Calculated properties

* Cu2O(100) with 5.6 bridging OH per nm² (a model of copper's native oxide), carrying the product of Mo(cht)(CO)3 → Mo(cht)(CO)2* + CO, H2 adsorbed, supercell area of 1.43 nm²: r2SCAN+rVV10 (remark: the reference surface relaxed to a lower form) shortest hydrogen–oxygen distance, from the molecule to the surface 2.64 Å, net Bader charge of the adsorbed molecule -0.01 e
* non-crystalline Ta2O5 (OH coverage 4.7 nm⁻²) carrying the adduct of O-H* + Mo(C6H6)2 → O-Mo(C6H6)(C6H6·H)*, H2 adsorbed, supercell area of 1.27 nm²: r2SCAN+rVV10 (remark: one patch of a glass that a learned potential made; the slab has a lower form) shortest hydrogen–oxygen distance, from the molecule to the surface 2.61 Å, net Bader charge of the adsorbed molecule 0.00 e
* disordered RuO2 on Ru(0001) with an OH density of 3.8 nm⁻² (ruthenium native-oxide model), bis(cyclopentadienyl)cobalt adsorbed, supercell area of 1.57 nm²: r2SCAN+rVV10 (remark: crowded by its periodic images; one patch of a glass that a learned potential made; the adsorbed molecule is an ion) shortest hydrogen–oxygen distance, from the molecule to the surface 2.17 Å, net Bader charge of the adsorbed molecule 0.92 e
* Si(100)-2×1:H, with a single H on every dimer atom, H2O adsorbed on a full inhibitor layer of butylphosphonic acid (bound by BuPO3H2 + H* → PC4H10O3* + H2; 5.1 per nm²), supercell area of 1.18 nm²: r2SCAN+rVV10 shortest hydrogen–oxygen distance, from the molecule to the surface 1.83 Å
* β-Si3N4(0001) with 6.0 OH and 6.0 NH per nm², carrying the product of O-H* + RuCpEt(CO)2 → O-Ru(C5H5)(CO)2* + C2H6, H2 adsorbed, supercell area of 1.50 nm²: r2SCAN+rVV10 (remark: the slab has a lower form) shortest hydrogen–oxygen distance, from the molecule to the surface 2.70 Å, net Bader charge of the adsorbed molecule 0.00 e
* W(110)-(2×1)-O (0.5 ML, threefold hollow sites), tricarbonyl(trimethylenemethane)ruthenium adsorbed on a full inhibitor layer of aniline (bound by aniline → C6H6N* + ½ H2; 3.5 per nm²), less one molecule per cell,, supercell area of 1.70 nm²: r2SCAN+rVV10 shortest hydrogen–oxygen distance, from the molecule to the surface 2.40 Å, elevation of the precursor's Ru above the highest non-hydrogen atom of the undisturbed layer 0.3 Å, net Bader charge of the adsorbed molecule -0.02 e
* clean Pt(111), H2O adsorbed on a full inhibitor layer of acetylacetone (enol) (bound by Hacac → C5H7O2* + ½ H2; 2.4 per nm²), supercell area of 1.67 nm²: r2SCAN+rVV10 shortest hydrogen–oxygen distance, from the molecule to the surface 2.08 Å, net Bader charge of the adsorbed molecule -0.03 e
* TiN(100) (clean surface), H2 adsorbed on a full inhibitor layer of acetic acid (bound by AcOH → C2H3O2* + ½ H2; 5.6 per nm²), supercell area of 1.78 nm²: r2SCAN+rVV10 shortest hydrogen–oxygen distance, from the molecule to the surface 2.81 Å, net Bader charge of the adsorbed molecule 0.00 e